Simulation summary

Calculations on BaCuSi2O6 [I4/mmm] with harmonic phonons (r2SCAN, with PBEsol+U's Born charges) yield a lowest zone-centre optical mode frequency calculated with r2SCAN (negative if imaginary) of -24 cm^-1, a highest q = 0 phonon frequency from the analytic part of the r2SCAN dynamical matrix of 1099 cm^-1, a r2SCAN minimum phonon frequency ω_min over cell-doubling modes (< 0 if imaginary) of -94 cm^-1, a r²SCAN minimum phonon frequency (negative if imaginary, otherwise set to 0) of -94 cm^-1 and a maximum phonon wavenumber at the r2SCAN level of 1154 cm^-1. Calculations on monoclinic SrIn2I8 [C2/m, No. 12] with r2SCAN+rVV10, harmonic yield a lowest zone-centre optical mode frequency calculated with r2SCAN (negative if imaginary) of 22 cm^-1, a highest q = 0 phonon frequency from the analytic part of the r2SCAN dynamical matrix of 197 cm^-1, a r2SCAN minimum phonon frequency ω_min over cell-doubling modes (< 0 if imaginary) of 12 cm^-1, a r²SCAN minimum phonon frequency (negative if imaginary, otherwise set to 0) of 0 cm^-1, a maximum phonon wavenumber at the r2SCAN level of 207 cm^-1 and a phonon DOS centroid (r2SCAN) of 82 cm^-1. With r2SCAN, harmonic, we obtain for triclinic HgIn14Ge6S28 [P-1, No. 2] a lowest zone-centre optical mode frequency calculated with r2SCAN (negative if imaginary) of 24 cm^-1, a highest q = 0 phonon frequency from the analytic part of the r2SCAN dynamical matrix of 332 cm^-1, a r2SCAN minimum phonon frequency ω_min over cell-doubling modes (< 0 if imaginary) of 25 cm^-1, a r²SCAN minimum phonon frequency (negative if imaginary, otherwise set to 0) of 0 cm^-1, a maximum phonon wavenumber at the r2SCAN level of 338 cm^-1 and a phonon DOS centroid (r2SCAN) of 174 cm^-1. Calculations on Ti2AgC [P-3m1] with r2SCAN, harmonic yield a lowest zone-centre optical mode frequency calculated with r2SCAN (negative if imaginary) of 57 cm^-1, a highest q = 0 phonon frequency from the analytic part of the r2SCAN dynamical matrix of 638 cm^-1, a r2SCAN minimum phonon frequency ω_min over cell-doubling modes (< 0 if imaginary) of 31 cm^-1, a r²SCAN minimum phonon frequency (negative if imaginary, otherwise set to 0) of 0 cm^-1, a maximum phonon wavenumber at the r2SCAN level of 672 cm^-1 and a phonon DOS centroid (r2SCAN) of 302 cm^-1. With r2SCAN+rVV10, harmonic, we obtain for rhombohedral BeSO4 [R-3, No. 148] a lowest zone-centre optical mode frequency calculated with r2SCAN (negative if imaginary) of 119 cm^-1, a highest q = 0 phonon frequency from the analytic part of the r2SCAN dynamical matrix of 1258 cm^-1, a r2SCAN minimum phonon frequency ω_min over cell-doubling modes (< 0 if imaginary) of 26 cm^-1, a r²SCAN minimum phonon frequency (negative if imaginary, otherwise set to 0) of 0 cm^-1, a maximum phonon wavenumber at the r2SCAN level of 1372 cm^-1 and a phonon DOS centroid (r2SCAN) of 599 cm^-1. Calculations on orthorhombic KTiON [Pca2_1, No. 29] with r2SCAN, harmonic yield a lowest zone-centre optical mode frequency calculated with r2SCAN (negative if imaginary) of 47 cm^-1, a highest q = 0 phonon frequency from the analytic part of the r2SCAN dynamical matrix of 968 cm^-1, a r2SCAN minimum phonon frequency ω_min over cell-doubling modes (< 0 if imaginary) of 35 cm^-1, a r²SCAN minimum phonon frequency (negative if imaginary, otherwise set to 0) of 0 cm^-1, a maximum phonon wavenumber at the r2SCAN level of 974 cm^-1 and a phonon DOS centroid (r2SCAN) of 333 cm^-1. Calculations on tetragonal TaGaAs [P4/nmm, No. 129] with r2SCAN, harmonic yield a lowest zone-centre optical mode frequency calculated with r2SCAN (negative if imaginary) of 91 cm^-1, a highest q = 0 phonon frequency from the analytic part of the r2SCAN dynamical matrix of 260 cm^-1, a r2SCAN minimum phonon frequency ω_min over cell-doubling modes (< 0 if imaginary) of 43 cm^-1, a r²SCAN minimum phonon frequency (negative if imaginary, otherwise set to 0) of 0 cm^-1, a maximum phonon wavenumber at the r2SCAN level of 291 cm^-1 and a phonon DOS centroid (r2SCAN) of 167 cm^-1. Calculations on trigonal Pb8Tb18I18Cl [P-3m1, No. 164] (element: Cl) with r2SCAN+rVV10, harmonic yield a lowest zone-centre optical mode frequency calculated with r2SCAN (negative if imaginary) of 36 cm^-1, a highest q = 0 phonon frequency from the analytic part of the r2SCAN dynamical matrix of 149 cm^-1, a r2SCAN minimum phonon frequency ω_min over cell-doubling modes (< 0 if imaginary) of 11 cm^-1, a r²SCAN minimum phonon frequency (negative if imaginary, otherwise set to 0) of 0 cm^-1, a maximum phonon wavenumber at the r2SCAN level of 150 cm^-1 and a phonon DOS centroid (r2SCAN) of 90 cm^-1. Calculations on orthorhombic Sc2TeS2 [Fddd, No. 70] with r2SCAN, harmonic yield a lowest zone-centre optical mode frequency calculated with r2SCAN (negative if imaginary) of 54 cm^-1, a highest q = 0 phonon frequency from the analytic part of the r2SCAN dynamical matrix of 357 cm^-1, a r2SCAN minimum phonon frequency ω_min over cell-doubling modes (< 0 if imaginary) of 35 cm^-1, a r²SCAN minimum phonon frequency (negative if imaginary, otherwise set to 0) of 0 cm^-1, a maximum phonon wavenumber at the r2SCAN level of 373 cm^-1 and a phonon DOS centroid (r2SCAN) of 190 cm^-1. With r2SCAN, harmonic, we obtain for orthorhombic NbSi [Cmcm, No. 63] a lowest zone-centre optical mode frequency calculated with r2SCAN (negative if imaginary) of 189 cm^-1, a highest q = 0 phonon frequency from the analytic part of the r2SCAN dynamical matrix of 462 cm^-1, a r2SCAN minimum phonon frequency ω_min over cell-doubling modes (< 0 if imaginary) of 61 cm^-1, a r²SCAN minimum phonon frequency (negative if imaginary, otherwise set to 0) of 0 cm^-1, a maximum phonon wavenumber at the r2SCAN level of 480 cm^-1 and a phonon DOS centroid (r2SCAN) of 264 cm^-1. Calculations on orthorhombic BeSc2Te4 [Pnma, No. 62] with r2SCAN+rVV10, harmonic yield a lowest zone-centre optical mode frequency calculated with r2SCAN (negative if imaginary) of 39 cm^-1, a highest q = 0 phonon frequency from the analytic part of the r2SCAN dynamical matrix of 445 cm^-1, a r2SCAN minimum phonon frequency ω_min over cell-doubling modes (< 0 if imaginary) of 24 cm^-1, a r²SCAN minimum phonon frequency (negative if imaginary, otherwise set to 0) of 0 cm^-1, a maximum phonon wavenumber at the r2SCAN level of 457 cm^-1 and a phonon DOS centroid (r2SCAN) of 167 cm^-1. With r2SCAN, harmonic, we obtain for monoclinic MgZr8Al2Pb3SnN4 [Pm, No. 6] a lowest zone-centre optical mode frequency calculated with r2SCAN (negative if imaginary) of 31 cm^-1, a highest q = 0 phonon frequency from the analytic part of the r2SCAN dynamical matrix of 503 cm^-1, a r2SCAN minimum phonon frequency ω_min over cell-doubling modes (< 0 if imaginary) of 14 cm^-1, a r²SCAN minimum phonon frequency (negative if imaginary, otherwise set to 0) of 0 cm^-1, a maximum phonon wavenumber at the r2SCAN level of 503 cm^-1 and a phonon DOS centroid (r2SCAN) of 223 cm^-1.